Crystal & Space group & System & Method & Remark & Result \\
\hline
intermetallic Ca3Mg2Al7 & - & (100) surface slab, about 14 Å thick, orientation given in the ordered crystal's axes, with gallium in place of the outermost aluminum & HSE & doubtful: a label or description may not fit the structure that was computed & E_vac − EF 3.4 eV \\
orthorhombic iron nitride (Fe3N2) & Pnma, #62 & (001)-oriented surface, t_film = 11.0 Å & r²SCAN & - & specific surface energy 1.7 J m-2 \\
tetragonal yttrium rhodium silicide (YRh4Si2) & P4_2/mnm, #136 & neutral rhodium-on-silicon antisite defect (Rh_Si), 28-atom simulation cell & r²SCAN & - & average outward movement of the atoms coordinating the defect site 0.071 angstrom; largest displacement magnitude among host-lattice atoms 0.135 angstrom \\
K2NiPbN6O12 & Fm-3 & P substituting for N, 1 in 12 & DD-RSH-CAM & - & theoretical widest band gap in the vicinity of the Fermi level 5.297 eV; theoretical energy gap between occupied and unoccupied states 5.297 eV; total spin moment per cell 4 μ_B; largest local magnetic moment (spin contribution) 1.822 μ_B \\
orthorhombic yttrium ruthenium oxide (YRuO3) & Pnma, #62 & - & GGA-PBEsol & - & E_f -2.3 eV/atom \\
tetragonal beryllium zinc sulfide (BeZnS2) & I-42d, #122 & - & GGA-PBEsol & - & second-order elastic constant C13 66.68 GPa; second-order elastic constant C33 125.3 GPa; second-order elastic constant C44 62.25 GPa; Poisson's ratio (Hill) 0.271; polycrystalline longitudinal sound velocity 6.598 km/s; transverse wave speed cT in a polycrystalline solid 3.698 km/s \\
tetragonal intermetallic YScCu & P4/nmm, #129 & neutral copper vacancy (V_Cu), 24-atom simulation cell & HSE & - & density of states N(E) averaged over approximately EF ± 0.4 eV 0.835 states/eV per atom \\
hexagonal barium molybdenum telluride (BaMo3Te3) & P6_3/m, #176 & - & rMS-RPBEl & doubtful: it includes the strain energy of another functional's geometry & E_f -0.6 eV/atom \\
triclinic intermetallic TiAuZnGa & P-1, #2 & - & HSE & - & density of states N(E) averaged over approximately EF ± 0.4 eV 0.447 states/eV per atom \\
triclinic NaBH3 & P-1, #2 & - & r2SCAN+D3(BJ) & - & E_f -0.4 eV/atom \\
BaNi2Al9 & P6/mmm & Sn substituting for Al (2-fold site), 1 in 18 & LDA & - & density of states N(E) averaged over approximately EF ± 0.4 eV 0.387 states/eV per atom \\
In4Al3As6Sb & Cm & neutral As vacancy (site 3 of 6), 42-atom cell & HSE & doubtful & total spin moment per cell 0.500 μ_B; largest local magnetic moment (spin contribution) 0.082 μ_B \\
monoclinic Ca2MnSbO6 & C2/m, #12 & neutral oxygen vacancy (V_O) (3-fold site), 40-atom simulation cell & r2SCAN+rVV10 & not the ground state & theoretical widest band gap in the vicinity of the Fermi level 0.578 eV; theoretical energy gap between occupied and unoccupied states 0.578 eV \\
(110)-oriented tetragonal intermetallic Zr5Ru4Ni surface & P4/mmm, #123 & t_film = 9.1 Å & GGA-PBEsol & - & E_vac − EF 4.2 eV \\
hexagonal strontium bismuth oxide (SrBi2O6) & P6_3/mcm, #193 & neutral bismuth vacancy (V_Bi), 36-atom cell, μi = μi(pure element) & r2SCAN+D3(BJ)-ATM & - & formation energy 10.8 eV \\
tetragonal scandium nickel aluminum nitride (ScNiAlN) & P4/nmm, #129 & (101)-oriented surface, t_film = 9.4 Å & BEEF-vdW & - & density of states N(E) averaged over approximately EF ± 0.2 eV 0.496 states/eV per atom \\